## Ga₂Al₄Sb₃As₃ [P3m1]
r²SCAN results
computed energy gap: 0.68 eV